First-principles data

Crystal  Space group  Case  Method  Remark  Result
reaction COF₂(g) → FCO(g) + F(g)  -  -  B2GP-PLYP-D3(BJ)//ωB97X-D3(BJ)  not checked against measurements  bond dissociation energy at 0 K 5.11 eV
Ni₂NbAl intermetallic  Fm3̄m  -  LAK  not checked against measurements; the lattice has imaginary phonons at 295 K in one or more functionals  ballistic conductance per area (across the (001) plane) 0.565 ×10¹⁵ S/m²; ballistic conductance per area (across the (110) plane) 0.594 ×10¹⁵ S/m²; ballistic conductance per area (across the (111) plane) 0.620 ×10¹⁵ S/m²; ballistic conductance per area (mean over all planes) 0.597 ×10¹⁵ S/m²
indium zinc oxide (amorphous, 1 In per 2 Zn)  -  O atom (bonded to 2 In and 2 Zn; 3.18 Å from the defect) at an O vacancy holding one H (charge -1; as H on metal; the missing O was bonded to 4 In; nearest metals In at 1.9 Å, In at 2.2 Å, In at 2.3 Å, In at 2.7 Å and Zn at 2.9 Å)  DFT (r2SCAN)  not checked against measurements; a learned potential made the glass; it may ionize in a larger cell; metals trap two of the electrons, and in HSE06 such forms are almost never as stable as charge +1; without the cell's charged background, about 0.2 eV higher per unit of positive charge; with the core hole its sign may differ  initial-state O 1s binding-energy shift (relative to its element's mean in the defect-free film) 0.17 eV; initial-state O 1s binding-energy shift (relative to the same atom without the defect) -0.06 eV
monoclinic HfO₂ (P21/c) alloyed with Al and Nb at 6.25% and 6.25% of the metal sites, respectively  -  clamped to the polar phase's (001) plane at 0% biaxial strain, in its own lowest orientation, one quasi-random Hf28Al2Nb2O64 cell  DFT (r2SCAN)  not checked against measurements  mean static permittivity (at fixed strain) 19.1; static permittivity normal to the film (at fixed strain, with its long axis along the film's normal and its twofold axis in the film's plane) 15.9; mean optical permittivity 4.64; lowest principal static permittivity (at fixed strain) 15.6; middle principal static permittivity (at fixed strain) 20.5; highest principal static permittivity (at fixed strain) 21.1
CH₂C(C)C(C)CHCHC(a) → CH₂C(C)CCHCHC(a) + C(a) on the ruthenium (0001) surface  -  -  RPBE//rev-vdW-DF2  not checked against measurements  reaction energy (each species adsorbed separately) 0.47 eV
RuAl(110) + 1.0 H/nm² (adsorbed on the bare surface)  -  1.00 nm² cell  r2SCAN+rVV10  r2SCAN+rVV10's magnetism here may be an artefact  mean Bader charge before the modification (surface Ru bonded to 1 H of the added atoms) -1.83 e; mean Bader charge after the modification (surface Ru bonded to 1 H of the added atoms) -1.64 e; mean length of the intact back bonds to Al before the modification (surface Ru bonded to 1 H of the added atoms) 2.577 Å; mean length of the intact back bonds to Al after the modification (surface Ru bonded to 1 H of the added atoms) 2.596 Å
an isolated pair of neutral Cs and Hg atoms  -  lowest electronic state found, spin-unrestricted  scalar-relativistic LDA  unlike r2SCAN's  net number of unpaired spins (0.8 Å apart) 3
non-defect Al-O bond near the interface of a-InGaZn₄O₇ covered by a-Al₂O₃  -  2.9 Å into the amorphous Al2O3 from interface 1, total charge 0, reaction: Al-O + H2O → Al-OH + H-O  hybrid DFT (HSE06)  one path at one site in one model; the bonds that change differ from those named; more than one step, with one saddle converged; not checked against measurements  forward barrier 1.17 eV; reverse barrier 0.79 eV
MoO₂Br₂ adsorbed on Mo(110) already carrying 3.6 C₂H₅ adsorbates per square nanometre  -  1.12 nm² cell  r2SCAN+rVV10//rev-vdW-DF2  the same calculation in rev-vdW-DF2 missed its lab check on clean surfaces; the layer rearranges into a higher form than its reference, and a lower one may exist  adsorption energy (negative if bound) -5.04 eV
a-In–Ga–Zn–O with cation ratio In:Ga:Zn = 3:1:2  -  In atom (bonded to 5 O; 3.98 Å from the defect) at an O vacancy (charge 0; the missing O was bonded to 2 In, 1 Ga and 1 Zn; nearest metals In at 1.5 Å, In at 1.7 Å, Ga at 2.3 Å, Zn at 2.9 Å and Ga at 3.4 Å)  DFT (r2SCAN)  such values missed their lab check, which had only other elements; a learned potential made the glass; includes a lasting rearrangement of the glass  quadrupole coupling C_Q of ¹¹⁵In -227 MHz; field-gradient asymmetry η 0.14
gallium zinc oxide (amorphous, 5 Ga per 1 Zn)  -  O atom (bonded to 3 Ga at 1.86 to 1.92 Å) (the 2nd highest in coupling of 3 such), defect-free, quenched sample 2  DFT (r2SCAN)  such values missed their lab check; a learned potential made the glass  quadrupole coupling C_Q of ¹⁷O 5.34 MHz; field-gradient asymmetry η 0.56
gas-phase reaction Mg(nPr)Cl → MgCl + nPr  -  -  a collision-limit estimate on r2SCAN-D4//PBE0-D3(BJ)  not checked against measurements  log10 of an upper bound on the high-pressure rate constant in s⁻¹ (200 °C) -5.5; log10 of an upper bound on the high-pressure rate constant in s⁻¹ (300 °C) -1.3; log10 of an upper bound on the high-pressure rate constant in s⁻¹ (400 °C) 1.6
gaseous GeO⁺  -  doublet, cation of: germanium monoxide  ωB97X-D3(BJ)  -  Ge-O distance 1.769 Å
CoCl₂* + B* → CoCl* + BCl* on Co(0001)  -  -  r2SCAN+rVV10//rev-vdW-DF2  the same calculation in rev-vdW-DF2 missed its lab check; the saddle is only one stage's, and another may be higher; a lower path, on which other bonds change too, may exist; DFT didn't follow the whole path  activation barrier from the separately adsorbed reactants 0.34 eV
CH₃N(C)CH₂* dissociation to CH₂N(C)CH₂* + H* on Ni-terminated δ-Ni₂Si(100) (cell axes ordered b < a < c)  -  -  harmonic transition-state theory on r2SCAN+rVV10//rev-vdW-DF2  the same calculation in rev-vdW-DF2 missed its lab check on barriers  log10 of the forward rate constant in s⁻¹ (200 °C) 4.7; log10 of the forward rate constant in s⁻¹ (300 °C) 6.1; log10 of the forward rate constant in s⁻¹ (400 °C) 7.0; log10 of the backward rate constant in s⁻¹ (300 °C, per site at unit coverages) 8.1
C (carbon)  Fd3̄m  Ti_C defect, in its lowest form at each charge  hybrid DFT (HSE06)  -  relaxation volume (charge 0) 11.1 Å³; slope of the formation energy with tensile biaxial strain in the (001) plane (charge 0) -573 meV/%; slope of the formation energy with tensile strain under uniaxial stress along [110] (charge 0, minimum over orientations) -389 meV/%; slope of the formation energy with tensile strain under uniaxial stress along [110] (charge 0, maximum over orientations) -178 meV/%